First-principles data

ZnO, Cu–Li complex (Cu_Zn–Li_Zn), charge 0, spin 1, about Cs symmetry, nucleus: Zn with 4 O at 1.96 to 1.97 Å, 3.21 Å from the atom with the most spin, mean of 2 alike
functional: r2SCAN on HSE06 geometries
remark: the isotropic part lacks core polarization
isotropic ⁶⁷Zn hyperfine coupling a: -5.17 MHz
axial ⁶⁷Zn hyperfine coupling b (A∥ = a + 2b): -0.54 MHz